First-principles data

- V_O with added S near the a-HfO2/a-In2O3 interface, a-In2O3 side of interface 1, d = 0.6 Å: HSE06 (remark: one site in one model; one charge is only metastable; the glass itself may hold the carrier; the passivant doesn't stay bonded at the defect; includes a wider rearrangement of the stack; this method missed its lab check) (+6/+4) charge transition level above the a-In2O3 VBM 2.26 eV